Calculations on Sc4PtCu2Al [No. 166] with LDA (remark: doubtful: it includes the strain energy of another functional's geometry) yield a ΔHf of -0.6 eV/atom.
Calculations on PbSn3SeS3 [No. 8] with rev-vdW-DF2 yield a ΔHf of -0.6 eV/atom.
Calculations on Ag2Sn3Se8 [No. 12] with N12 (remark: doubtful: it includes the strain energy of another functional's geometry) yield a ΔHf of -0.1 eV/atom.
With MACE-MPA-0 (machine-learned potential), we obtain for Hf2WCr3 [No. 166] a ΔHf of -0.1 eV/atom.
With optB88-vdW, we obtain for tetragonal scheelite BVO (remark: doubtful: it includes the strain energy of another functional's geometry) a ΔHf of -2.2 eV/atom.
With vdW-DF3-opt1, we obtain for Ca6CuPd2Au3 [Cmmm] a ΔHf of -0.7 eV/atom.
Calculations on CaCu2As2 [No. 129] with r²SCAN yield a ΔHf of -0.6 eV/atom.
With MACE-MPA-0 (machine-learned potential), we obtain for CaGe2O5 [P-1] (remark: doubtful) a ΔHf of -2.2 eV/atom.
Calculations on Rh5Ge3 [Pbam] with r2SCAN+D3(BJ)-ATM (remark: doubtful: it includes the strain energy of another functional's geometry) yield a ΔHf of -0.5 eV/atom.
Calculations on SnHg3S4 [No. 121] with PET-OMAD-S (machine-learned potential) yield a ΔHf of -0.2 eV/atom.
Calculations on La2Rh5B4 [Fmmm] with r²SCAN yield a ΔHf of -0.8 eV/atom.
With PET-MAD-S 1.6 (machine-learned potential), we obtain for Mg2Hg4SeS5 [P1] a ΔHf of -0.7 eV/atom.